Calculations on WN2 in P6422 with derived from r²SCAN and from AFQMC on cohesion (with the RPA's size correction) yield an E_coh/V (AFQMC) of 0.2997 eV/Å³.

Calculations on BaGaH5 in Pmn21 with r2SCAN yield a formation energy from the elements of -0.34 eV per atom.

With r2SCAN, we obtain for orthorhombic CoTe2 in Pnnm a calculated density of 7.77 g/cm3, a signed distance to the hull of all other phases (positive above) of -34 meV atom⁻¹, a cohesive energy of the solid of 3.26 eV per atom and a total DOS at the Fermi energy of 0.25 per eV per atom. As measured, it has a density of 8 g/cm³ (marcasite, from X-ray cell) and a cohesive energy of 3.1 eV per atom (marcasite, atomization enthalpy at 298 K, emf cell).

Calculations on a (100)-oriented Fe₃NiSi surface in #198 with r2SCAN yield an electron work function of 4.42 eV.